crystal  space group  method  lattice constant a [Å]  lattice constant c [Å]  density [g/cm³]  mean distance to the nearest neighbour [Å]  shortest distance between two atoms [Å]
Mg2ZnO3  P-3m1, #164  DFT-PBEsol  2.996  7.306  4.736  2.106  2.097